Simulation summary

We ran r2SCAN+rVV10 on the (001) BaAg2SnSe4 surface [I222, orthorhombic] (AgSe2 termination above BaSn, from the bulk band edges) and found that its VBM depth below vacuum is 4.6 eV. We ran r2SCAN+rVV10 with HSE06 band edges on V_Mg in zinc-blende magnesium telluride and found that its trap level E_t − E_v (−/2−) is 1.81 eV and its trap depth E_c − E_t (−/2−) is 1.52 eV. When the (110) surface of Sr2PdO3 [Immm] (ending in O over Sr2PdO2, from the bulk band edges) is calculated with r2SCAN meta-GGA, the CBM depth below vacuum is 4.5 eV. When V_Ge in Ag2HgGeS4 [Pc, monoclinic] (at the defect's most favorable μ limit) is calculated with r2SCAN with HSE06 band edges (remark: further charges may be stable), the formation energy at the VBM for charge state +2 is 0.24 eV, the formation energy at the VBM for charge state 0 is 1.97 eV, the formation energy at the VBM for charge state -1 is 3.27 eV, the formation energy at the VBM for charge state -2 is 4.05 eV, the formation energy at the VBM for charge state -3 is 6.37 eV and the formation energy at the VBM for charge state -4 is 7.97 eV. When La on Hf's site next to La on Zr's site in HfZrO4 [Pc] (an ordered alloy) is calculated with r2SCAN meta-GGA, the trap level E_t − E_v (0/2−) is 0.35 eV. When H_i in Ba2Bi2O5 [P2_1/c, monoclinic] is calculated with HSE06 hybrid DFT, the trap level E_t − E_v (+/−) is 2.62 eV and the trap depth E_c − E_t (+/−) is 0.38 eV. We ran r2SCAN with HSE06 band edges on P_As in MgSiAsP [Cc, monoclinic] (at the defect's most favorable μ limit) and found that its formation energy at the VBM for charge state 0 is 0.02 eV. When the (110) Na3NiH5 surface [Cmcm, orthorhombic] (H termination above Na) is calculated with r2SCAN meta-GGA, the outward relaxation of surface H atoms relative to the slab center is -0.15 Å.